When Cu3Co3Te2O12 (I213) is calculated with r2SCAN+U, the quadrupole coupling size (Co) is 114 MHz, the highest NQR line (Co) is 24.2 MHz, the field gradient Vzz (Te) is 1.82 ×10²¹ V/m² and the field gradient's asymmetry (Te) is 0.07.